Calculated properties

crystal  case  theory  remark  result
restructured surface of fluorine-containing amorphous HfO2 following exchange of 0.8 oxygen atoms per nm² for 2 F apiece  1.20 nm² cell  r2SCAN+rVV10  one patch of a glass that a learned potential made  mean Bader charge before the modification (surface Hf bonded to 2 F of the added atoms) 2.74 e; mean Bader charge after the modification (surface Hf bonded to 2 F of the added atoms) 2.80 e; mean length of the intact back bonds to F, O before the modification (surface Hf bonded to 2 F of the added atoms) 2.102 Å; mean length of the intact back bonds to F, O after the modification (surface Hf bonded to 2 F of the added atoms) 2.109 Å
gas-phase reaction GeH3(hmds) → GeH2 + SiMe3(NHSiMe3)  hmds: bis(trimethylsilyl)amido  CCSD(T)//PBE0-D3(BJ)  not checked against measurements  reaction enthalpy at 298 K 157.5 kJ/mol
cyclo-CH2CH2CH2CH2CH2/Al3Sc(111) (Al/Sc termination)  -  optB88-vdW//rev-vdW-DF2  the same calculation in rev-vdW-DF2 missed its lab check  adsorption energy (negative if bound) -0.52 eV; formation energy (against CH4(g) and H2(g)) 2.95 eV
ReCl2 + O⁻ channel of DEA to gaseous ReOCl2  -  B2GP-PLYP-D3(BJ)//ωB97X-D3(BJ)  not checked against measurements  thermochemical threshold energy at 0 K 5.45 eV